Simulation summary

Within BEEF-vdW, CaZrTeO6 (No. 149) (remark: without LO-TO splitting) is found to have a highest Γ-point phonon frequency of 638 cm^-1.

Within MACE-MPA-0 (machine-learned potential), NaBaZnBi (No. 216) (remark: without LO-TO splitting) is found to have a highest Γ-point phonon frequency of 115 cm^-1.

ScTiPbN (P-3m1) was studied in DFT (PBEsol) (remark: without LO-TO splitting), where its highest Γ-point phonon frequency equals 569 cm^-1.

Within Stillinger-Weber (force field), ordered Cd0.5Zn0.5Se0.5Te0.5 (No. 160) (remark: without LO-TO splitting) is found to have a highest Γ-point phonon frequency of 301 cm^-1.

Within rVV10+U, Ag2UO4 (No. 139) (remark: without LO-TO splitting) is found to have a highest Γ-point phonon frequency of 690 cm^-1.

Within PET-OMat-S+D3(BJ) (machine-learned potential), ordered In0.75Ga0.25Te (No. 156) (remark: without LO-TO splitting) is found to have a highest Γ-point phonon frequency of 234 cm^-1.

ordered LaCdSi0.25Ge0.75 (No. 5) was studied in PET-MAD-S 1.6 (machine-learned potential) (remark: without LO-TO splitting), where its highest Γ-point phonon frequency equals 311 cm^-1.

Sr2IrPt3Tl4 (P-4m2) was studied in hybrid DFT (HSE06) (remark: without LO-TO splitting), where its highest Γ-point phonon frequency equals 158 cm^-1.

Within PET-MAD-S 1.6 (machine-learned potential), CuInTe2 (Pmn21) (remark: without LO-TO splitting) is found to have a highest Γ-point phonon frequency of 186 cm^-1.

Within GFN1-xTB (tight binding), In5PAs4 (I4/mmm) (remark: without LO-TO splitting) is found to have a highest Γ-point phonon frequency of 300 cm^-1.

Pd6Au5In (No. 10) was studied in DFT (r2SCAN) (remark: without LO-TO splitting), where its highest Γ-point phonon frequency equals 184 cm^-1.

ordered YSc0.5Ga0.5N2 (No. 25) was studied in PET-OMat-S (machine-learned potential) (remark: without LO-TO splitting), where its highest Γ-point phonon frequency equals 596 cm^-1.

Within DFT (r2SCAN), YScSi (I4/mmm) (remark: without LO-TO splitting) is found to have a highest Γ-point phonon frequency of 284 cm^-1.

Within MACE-MPA-0+D3(BJ) (machine-learned potential), Y3NbO7 (Pnma) (remark: without LO-TO splitting) is found to have a highest Γ-point phonon frequency of 858 cm^-1.

Within DFT (PBEsol), Y2Pd6In (P-3m1) (remark: without LO-TO splitting) is found to have a highest Γ-point phonon frequency of 267 cm^-1.

Within SevenNet-0 (machine-learned potential), AgScSe2 (P42/m) (remark: without LO-TO splitting) is found to have a highest Γ-point phonon frequency of 289 cm^-1.

Within MACE-MPA-0 (machine-learned potential), Cd2HgZnSe4 (Pm) (remark: without LO-TO splitting) is found to have a highest Γ-point phonon frequency of 185 cm^-1.

In2SnAs (P63/mmc) was studied in DFT (PBEsol) (remark: without LO-TO splitting), where its highest Γ-point phonon frequency equals 136 cm^-1.

Within SevenNet-l3i5 (machine-learned potential), ordered Sr3Sn0.5Si0.5O (No. 123) (remark: without LO-TO splitting) is found to have a highest Γ-point phonon frequency of 267 cm^-1.

Mg3Cu4Al (No. 139) was studied in PET-MAD-S 1.6 (machine-learned potential) (remark: without LO-TO splitting), where its highest Γ-point phonon frequency equals 318 cm^-1.

GePb8C3 (P3m1) was studied in PET-OMAD-S (machine-learned potential) (remark: without LO-TO splitting), where its highest Γ-point phonon frequency equals 666 cm^-1.

Ba2SrRuO6 (No. 148) was studied in MACE-MPA-0 (machine-learned potential) (remark: without LO-TO splitting), where its highest Γ-point phonon frequency equals 685 cm^-1.

Within DFT (PBEsol), Ru2Co5Ni (No. 139) (remark: without LO-TO splitting) is found to have a highest Γ-point phonon frequency of 288 cm^-1.

ErPdO2 (No. 166) was studied in SevenNet-0 (machine-learned potential) (remark: without LO-TO splitting), where its highest Γ-point phonon frequency equals 695 cm^-1.